First-principles data

Compound & Symmetry & Theory & Result \\
\hline
Be4Cd3Se8Zn & P1, no. 1 & r2SCAN & average bond length from Cd to its 4 closest atoms 2.638 Å \\
Cd2Hg3SSeTe3 & Cm, no. 8 & r2SCAN & average bond length from Cd to its 4 closest atoms 2.727 Å; average bond length from Hg to its 4 closest atoms 2.773 Å \\
CdHgMg3SeTe4 & Cm, no. 8 & HSE06 & average bond length from Cd to its 4 closest atoms 2.830 Å; average bond length from Mg to its 4 closest atoms 2.758 Å \\
Zn2CdAl2Se6 & P1 & r2SCAN & average bond length from Cd to its 4 closest atoms 2.637 Å \\